DFT results

amorphous InGaZnO4 cooled from the melt at 270 K/ps, In atom (neighbours O at 2.01, 2.13, 2.15 and 2.20 Å; H at 1.88 Å; nearest metal Ga at 3.07 Å; 1.88 Å from the defect) at an O vacancy holding one H (charge -1; as H on metal; the missing O was bonded to 2 In and 1 Zn; nearest metals In at 1.9 Å, In at 2.0 Å, In at 2.6 Å, Ga at 3.2 Å and Ga at 3.3 Å) by r2SCAN ΔSCF (remark: not checked against measurements; a learned potential made the glass; metals trap two of the electrons, and in HSE06 such forms are almost never as stable as charge +1; includes a lasting rearrangement of the glass; without the cell's charged background, about 0.2 eV higher per unit of positive charge) => core-level In 3d binding-energy shift (relative to its element's mean in the defect-free film) 0.06 eV